When La5Ge2Si in I4/mcm is calculated with r²SCAN, the resistivity–mean free path product along the worst axis is 59.6 ×10⁻¹⁶ Ω m² and the spin polarisation of the current is 16 %.